crystal, space group, theory, result
tetragonal Al4CuTi, "P4/mmm, no. 123", MACE-MPA-0 (machine-learned potential), c44 58.98 GPa; Hill-averaged Poisson ratio 0.345
Ga2AlP2As, I-4m2, GFN1-xTB (tight binding), c44 43.38 GPa; Hill-averaged Poisson ratio 0.275; Vickers hardness (empirical model) 5.223 GPa; aggregate compressional wave velocity V_P 5.461 km/s; S-wave velocity of the polycrystalline material 3.041 km/s; Debye temperature from elastic constants 357.4 K
tetragonal In2Se5, "I4/m, no. 87", MACE-MPA-0 (machine-learned potential), c44 8.02 GPa; Hill-averaged Poisson ratio 0.156; aggregate compressional wave velocity V_P 2.431 km/s; S-wave velocity of the polycrystalline material 1.552 km/s; Debye temperature from elastic constants 162.4 K
tetragonal In3MgBa, "I4mm, no. 107", PET-OMAD-S (machine-learned potential), c44 19.86 GPa; Hill-averaged Poisson ratio 0.277; aggregate compressional wave velocity V_P 3.171 km/s; S-wave velocity of the polycrystalline material 1.762 km/s; Debye temperature from elastic constants 190.9 K
tetragonal CaMgSi2Al, "I-4m2, no. 119", MACE-MPA-0 (machine-learned potential), c44 16.24 GPa; Hill-averaged Poisson ratio 0.324; aggregate compressional wave velocity V_P 6.045 km/s; S-wave velocity of the polycrystalline material 3.085 km/s; Debye temperature from elastic constants 378.9 K
rhombohedral TlLi2AsI6, "R-3, no. 148", MACE-MPA-0 (machine-learned potential), c44 4.44 GPa; Hill-averaged Poisson ratio 0.265; aggregate compressional wave velocity V_P 2.038 km/s; S-wave velocity of the polycrystalline material 1.153 km/s; Debye temperature from elastic constants 112.0 K
trigonal SnTlScBr6, "P312, no. 149", SevenNet-l3i5 (machine-learned potential), c44 4.01 GPa; Hill-averaged Poisson ratio 0.371; aggregate compressional wave velocity V_P 1.951 km/s; S-wave velocity of the polycrystalline material 0.884 km/s; Debye temperature from elastic constants 87.65 K
rhombohedral Ge3Si11, "R3m, no. 160", PET-OMat-S (machine-learned potential), c44 51.40 GPa; Hill-averaged Poisson ratio 0.214; Vickers hardness (empirical model) 8.653 GPa; aggregate compressional wave velocity V_P 7.277 km/s; S-wave velocity of the polycrystalline material 4.391 km/s; Debye temperature from elastic constants 523.7 K
tetragonal BiZrTi, "I4/mmm, no. 139", PET-OMAD-S (machine-learned potential), c44 28.66 GPa; Hill-averaged Poisson ratio 0.328
tetragonal Ni3Zr5, "P4/mmm, no. 123", EAM (force field), c44 71.57 GPa; Hill-averaged Poisson ratio 0.327; aggregate compressional wave velocity V_P 4.893 km/s; S-wave velocity of the polycrystalline material 2.479 km/s; Debye temperature from elastic constants 318.9 K
tetragonal SnScLa2N, "P4/mmm, no. 123", PET-OMAD-S (machine-learned potential), c44 48.32 GPa; Hill-averaged Poisson ratio 0.312; aggregate compressional wave velocity V_P 4.286 km/s; S-wave velocity of the polycrystalline material 2.239 km/s; Debye temperature from elastic constants 261.3 K
cubic NiIrNbMg, "F-43m, no. 216", DFT-PBEsol, c44 93.93 GPa; Drude plasma energy ħω_p averaged over directions 4.244 eV; direction-averaged ρλ 10.24 10⁻¹⁶ Ω m²; Hill-averaged Poisson ratio 0.388